Calculated properties

Within DFT-r2SCAN, a neutral O vacancy in Cu6BiO8 [Fm-3m] (30-atom cell) is found to have a density of electronic states g(E) within roughly 0.4 eV on either side of the Fermi level of 0.536 states/eV per atom.

Cd substituting for In in orthorhombic Zr₄InN₂ [#63] (1 in 4) was studied in TM, where its density of electronic states g(E) within roughly 0.4 eV on either side of the Fermi level equals 0.391 states/eV per atom.

Within DFT-PBEsol, Lu substituting for Bi in anti-ThCr2Si2-type La₂BiO₂ (1 in 5) (remark: doubtful: a missing or small moment may come from starting with too little spin, or none) is found to have a density of electronic states g(E) within roughly 0.4 eV on either side of the Fermi level of 0.220 states/eV per atom.

Zn substituting for Mg (site 3 of 3) in monoclinic Mg₅In [#12] (1 in 45) was studied in optB88-vdW (remark: doubtful), where its density of electronic states g(E) within roughly 0.4 eV on either side of the Fermi level equals 0.360 states/eV per atom.

monoclinic Pt₆Cu₅Al [#12] was studied in WC, where its density of electronic states g(E) within roughly 0.4 eV on either side of the Fermi level equals 0.649 states/eV per atom.

hexagonal SrRh₆Sn₃As [#187] was studied in DFT-PBEsol, where its density of electronic states g(E) within roughly 0.4 eV on either side of the Fermi level equals 0.452 states/eV per atom.

Within DFT-PBEsol, a neutral Pt antisite on the Y site in tetragonal YPtAu₂ [#119] (36-atom cell) is found to have a density of electronic states g(E) within roughly 0.4 eV on either side of the Fermi level of 0.360 states/eV per atom.

Within r2SCAN+SOC, Si substituting for C (site 5 of 6) in trigonal HfTaNbC₃ [#156] (1 in 24) is found to have a density of electronic states g(E) within roughly 0.4 eV on either side of the Fermi level of 0.321 states/eV per atom.